DFT results

Zr3N (R-3c), (10-10) surface, 8.1 Å film; DFT-r2SCAN; mean distance to the nearest neighbour: 2.163 Å; distance between the film's outermost nuclei: 6.624 Å; shortest distance between two atoms: 2.020 Å
orthorhombic Rh₂B (rhodium boride) (Pnma, #62), (010) surface, 7.5 Å film; DFT-r2SCAN; mean distance to the nearest neighbour: 2.066 Å; distance between the film's outermost nuclei: 6.151 Å; shortest distance between two atoms: 1.998 Å
rhombohedral BaPdAgZn intermetallic (R3m, #160), (112̄0) surface, 9.0 Å film; DFT-r2SCAN; mean distance to the nearest neighbour: 2.751 Å; distance between the film's outermost nuclei: 7.211 Å; shortest distance between two atoms: 2.519 Å
monoclinic MgY₂F₈ (magnesium yttrium fluoride) (C2/m, #12), (001) surface, 12.9 Å film; DFT-HSE06; mean distance to the nearest neighbour: 2.048 Å; distance between the film's outermost nuclei: 11.60 Å; shortest distance between two atoms: 1.880 Å
SnTe2 (P-3m1), (10-10) surface, 11.1 Å film; DFT-PBEsol; mean distance to the nearest neighbour: 2.896 Å; distance between the film's outermost nuclei: 9.614 Å; shortest distance between two atoms: 2.854 Å
orthorhombic TiCoNi₂Al₂ intermetallic (Cmmm, #65), (010) surface, 12.4 Å film; DFT-r2SCAN; mean distance to the nearest neighbour: 2.464 Å; distance between the film's outermost nuclei: 10.38 Å; shortest distance between two atoms: 2.406 Å
IrRhAl2 (Fm-3m), (110) surface, 8.4 Å film; DFT-r2SCAN; mean distance to the nearest neighbour: 2.535 Å; distance between the film's outermost nuclei: 6.468 Å; shortest distance between two atoms: 2.490 Å
hexagonal TaAgS₂ (tantalum silver sulfide) (P6₃/mmc, #194), (101̄0) surface, 8.5 Å film; DFT-r2SCAN; mean distance to the nearest neighbour: 2.423 Å; distance between the film's outermost nuclei: 7.059 Å; shortest distance between two atoms: 2.395 Å
monoclinic SrReO₃ (strontium rhenium oxide) (C2/m, #12), (001) surface, 12.5 Å film; DFT-r2SCAN; mean distance to the nearest neighbour: 1.996 Å; distance between the film's outermost nuclei: 10.87 Å; shortest distance between two atoms: 1.756 Å
Au₃In₅Sn intermetallic, (010)-oriented film, about 14 Å thick ({110} on the underlying cubic axes), with Al for the outermost In; DFT-PBEsol; mean distance to the nearest neighbour: 2.699 Å; height between the outermost atoms: 11.10 Å; distance from a replaced site to the nearest atom of the rest of the film: 2.552 Å
trigonal MgCrF₆ (magnesium chromium fluoride) (P312, #149), (112̄0) surface, 12.0 Å film; DFT-r2SCAN; mean distance to the nearest neighbour: 1.817 Å; distance between the film's outermost nuclei: 12.29 Å; shortest distance between two atoms: 1.680 Å
HfNb₂Ge (hafnium niobium germanide), (001)-oriented film, about 8 Å thick (on the ordered crystal's own axes), with V for the outermost Nb; DFT-PBEsol; mean distance to the nearest neighbour: 2.612 Å; height between the outermost atoms: 6.193 Å; distance from a replaced site to the nearest atom of the rest of the film: 2.514 Å